Pd2Au3In2 (C2/m); GGA-PBEsol (remark: without LO-TO splitting); top optical phonon 169 cm-1
TiZn7 (Fm-3m); PET-OMAD-S (machine-learned potential) (remark: without LO-TO splitting); top optical phonon 261 cm-1
CdZnMg2O4 (C2/m, monoclinic); MACE-MPA-0 (machine-learned potential) (remark: without LO-TO splitting); top optical phonon 515 cm-1
AlGaInP3 (I4mm, tetragonal); PET-MAD-S 1.6 (machine-learned potential) (remark: without LO-TO splitting); top optical phonon 387 cm-1
Al4Ni2AgIr (I4mm, tetragonal); GGA-PBEsol (remark: without LO-TO splitting); top optical phonon 341 cm-1
Ga2Cr3 (P4/mbm, tetragonal); MACE-MPA-0 (machine-learned potential) (remark: not the ground state; without LO-TO splitting); top optical phonon 320 cm-1
Hf4N3 (C2/m, monoclinic); PET-MAD-S 1.6 (machine-learned potential) (remark: without LO-TO splitting); top optical phonon 553 cm-1
CuAuSr2P2 (P-6m2, hexagonal); GGA-PBEsol (remark: without LO-TO splitting); top optical phonon 278 cm-1